DFT results

compound & symmetry & case & theory & remark & surface energy σ [J/m^2] \\
\hline
AgHfPd2 (1 1 0) & #123 & 7.2 Å film & PET-OMat-S (machine-learned potential) & - & 1.29 \\
Au3CuMg2 (0 1 0) & #65 & 13.4 Å film & WC & doubtful: it includes the strain energy of another functional's geometry & 1.25 \\
Ti4Fe & I4/m & (110) surface, 15.0 Å film & EAM (force field) & - & 1.51 \\
AlCuMnPt (1 1 0) & #216 & 8.5 Å film & r²SCAN & - & 1.49 \\